Computed values

DFT-r2SCAN run on tetragonal CuZn2AlS4 (I-42m) finished: Zn quadrupolar coupling magnitude = 0.938 MHz, maximum zinc nuclear quadrupole resonance (NQR) frequency = 0.281 MHz, Vzz at the Al nucleus = -0.13 ×10²¹ V/m², η of the EFG at Al = 0.00, Al quadrupolar coupling magnitude = 0.460 MHz, maximum aluminum nuclear quadrupole resonance (NQR) frequency = 0.138 MHz
r2SCAN+rVV10 run on Cs2RbBi2 (C2/c) finished: Rb quadrupolar coupling magnitude = 5.50 MHz, maximum rubidium nuclear quadrupole resonance (NQR) frequency = 2.85 MHz, Vzz at the Bi nucleus = -72.7 ×10²¹ V/m², η of the EFG at Bi = 0.78, Bi quadrupolar coupling magnitude = 742 MHz, maximum bismuth nuclear quadrupole resonance (NQR) frequency = 117 MHz
r2SCAN+rVV10 run on orthorhombic K2TiPoS2 (Cmcm) finished: S quadrupolar coupling magnitude = 2.16 MHz, maximum sulfur nuclear quadrupole resonance (NQR) frequency = 1.12 MHz
DFT-r2SCAN run on triclinic TiTaSbO6 (P-1) finished: Ta quadrupolar coupling magnitude = 813 MHz, maximum tantalum nuclear quadrupole resonance (NQR) frequency = 172 MHz, Vzz at the Sb nucleus = -35.7 ×10²¹ V/m², η of the EFG at Sb = 0.33, Sb quadrupolar coupling magnitude = 469 MHz, maximum antimony nuclear quadrupole resonance (NQR) frequency = 138 MHz
DFT-r2SCAN run on monoclinic LiZrO(PO4) (C2/c) finished: Zr quadrupolar coupling magnitude = 72.4 MHz, maximum zirconium nuclear quadrupole resonance (NQR) frequency = 21.4 MHz, Vzz at the P nucleus = 0.69 ×10²¹ V/m², η of the EFG at P = 0.54
DFT-r2SCAN run on tetragonal Ca2Rh4Sn3Ge (P-4m2) finished: Ge quadrupolar coupling magnitude = 23.1 MHz, maximum germanium nuclear quadrupole resonance (NQR) frequency = 3.84 MHz
DFT-r2SCAN run on Ba2HfTiN4 (P4mm) finished: Ti quadrupolar coupling magnitude = 0.300 MHz, maximum titanium nuclear quadrupole resonance (NQR) frequency = 0.064 MHz
DFT-r2SCAN run on orthorhombic CoGeOSe (Pca21) finished: Ge quadrupolar coupling magnitude = 54.8 MHz, maximum germanium nuclear quadrupole resonance (NQR) frequency = 8.78 MHz, Vzz at the O nucleus = -8.74 ×10²¹ V/m², η of the EFG at O = 0.68, O quadrupolar coupling magnitude = 5.41 MHz, maximum oxygen nuclear quadrupole resonance (NQR) frequency = 1.51 MHz